Simulation summary

compound  space group  case  method  remark  highest optical phonon frequency at Γ [cm⁻¹]
CuF₃ (copper trifluoride)  C2/m, no. 12  (001) biaxial strain, ε = -2.4%  r²SCAN+D3(BJ)  without LO-TO splitting  531
Li3Tl2Br5  C2/m  -  PBEsol  without LO-TO splitting  344
Ti3IrGa5  P-62m  -  PET-OMat-S (machine-learned potential)  without LO-TO splitting  247
Ag1 Ca2 Ga1 Te4  I4̄2m, no. 121  -  PBEsol  without LO-TO splitting  210
Ba1 Ni2 P2  I4/mmm, no. 139  (001) biaxial strain, ε = +2.4%  PBEsol  without LO-TO splitting  335
CsAsF6  R-3m  -  PET-OMAD-S+D3(BJ) (machine-learned potential)  without LO-TO splitting  675
Cd5 S2 Te4 Zn1  P3m1, no. 156  -  PET-MAD-S 1.6 (machine-learned potential)  without LO-TO splitting  296
ordered Ga₀.₇₅Al₀.₂₅P₀.₂₅Sb₀.₇₅  Pmm2, no. 25  -  r2SCAN  without LO-TO splitting  371